Calculated properties

Crystal; Symmetry; Method; Result
CdSiP2; I-42d; r2SCAN with spin–orbit coupling; "valence spin splitting 0.00 meV; valence spin splitting coefficient α 0.05 eV Å; conduction spin splitting 1 meV; conduction spin splitting coefficient α 0.10 eV Å"
orthorhombic AlNaH3; Imm2, no. 44; r2SCAN shifted to the HSE06 gap; "onset of direct absorption at 1 per μm 3.86 eV; calculated onset above band gap 0.69 eV; onset of direct absorption at 10 per μm 4.21 eV; direct absorption at 589 nm 0.00 per μm; efficiency of an ideal solar cell 0.5 μm thick by direct absorption 0.1 %"